Formula & Case & Functional & Remark & BE(Ga 2p3/2) relative to E$_{vac}$ of the surface prior to adsorption (single-line experimental calibration) [eV] \\
\hline
clean (110) surface of In$_{0.5}$Ga$_{0.5}$As & surface Ga atom (bonded to 3 As, and to Cl of the adsorbate; 0.4 Å below the adsorbate-free surface's top heavy atom) beside reacted SiCl4 (split into Cl3Si (on As) and Cl (on Ga)), adsorption density 0.69 nm⁻² & r²SCAN ΔSCF on r²SCAN+rVV10 geometries & its lab check passed, but had no case like this; the alloy is an ordered stand-in; its calibration, in a metal, may not carry over; other products may be lower & 1121.92 \\
clean (10$\bar{1}$0) surface of GaN & surface Ga atom (bonded to 3 N, and to Cl of the adsorbate; level with the adsorbate-free surface's top heavy atom; one of 2 alike) beside intact adsorbed TiCl4, adsorption density 1.01 nm⁻² & HSE06 ΔSCF on r²SCAN+rVV10 geometries & its lab check passed, but had no case like this; partly dissociated, with a bond stretched by over 18%; its calibration, in a metal, may not carry over & 1121.88 \\
bare GaAs(110) & surface Ga atom (bonded to 3 As, and to N of the adsorbate; 0.2 Å below the adsorbate-free surface's top heavy atom) beside intact adsorbed Ta(NMe2)5, coverage 0.74 per nm² & r²SCAN ΔSCF on r²SCAN+rVV10 geometries & its lab check passed, but had no case like this; its calibration, in a metal, may not carry over & 1121.65 \\
bare β-Ga$_2$O$_3$ (010) surface & surface Ga atom (bonded to 5 O, and to O of the adsorbate; 1.6 Å below the adsorbate-free surface's top heavy atom) beside intact adsorbed acetic acid, adsorption density 0.73 nm⁻² & r²SCAN ΔSCF on r²SCAN+rVV10 geometries & its lab check passed, but had no case like this; the surface is metastable, as it has a lower form; its calibration, in a metal, may not carry over; at best metastable, as a reacted form is lower; a bond of the surface opens & 1123.15 \\